DFT results

B3LYP-D4/C-PCM with no outer waters run on aqueous [WO2(H3SiO4)2(OH)]⁻, distorted trigonal bipyramidal, singlet, ligand bound by 2 O, protonated at O ×6; ligand, in any protonation state: silicate finished: distance between tungsten and the coordinating oxygen of the ligand = 1.989 Å, shortest bond length from W to oxo = 1.739 Å, longest W=O bond length = 1.756 Å, r(W-OH) = 1.955 Å